DFT results

Mg-Co-Al compound MgCoAl5 [P4/mmm, tetragonal]; r2SCAN; volume 15.9 Å³ per atom
iron thiogallate [I-4, tetragonal]; r²SCAN+rVV10; E_f -0.74 eV/atom
Cs3CuBr2F3 [C2/m, monoclinic]; r2SCAN; total magnetic moment per atom 0.00 Bohr magnetons per atom
Rb2SiP2 [Ibam, orthorhombic]; HSEsol; total magnetic moment per atom 0.00 Bohr magnetons per atom